Simulation summary

Crystal	Symmetry	Method	Density of states at the Fermi level [per eV per atom]
BaIr$_2$Ge$_2$	P2$_1$/c	r2SCAN meta-GGA	0.34
V$_{12}$Pt$_3$Si	Pmmm	r2SCAN meta-GGA	1.14
Hf$_2$AuSi$_2$	P4/mbm	r2SCAN meta-GGA	0.38
YMgInGe$_2$	P3m1	r2SCAN meta-GGA	0.092
Sc2NiAu	Fm-3m	r2SCAN meta-GGA	0.70
Ca5FePb3	P63/mcm	r2SCAN meta-GGA	0.46
Au$_4$Sn$_2$BiSb	I4/mmm	r2SCAN meta-GGA	0.46
HfNb$_2$Fe	Cmcm	r2SCAN meta-GGA	0.91
Fe$_3$Sb	Fm$\bar{3}$m	r2SCAN meta-GGA	0.71
Ti5CrSb2	I4/mcm	r2SCAN meta-GGA	0.73
Rb3GaPb4	Pmmn	r2SCAN meta-GGA	0.32
Co$_8$IrS$_8$	Fm$\bar{3}$m	r2SCAN meta-GGA	0.28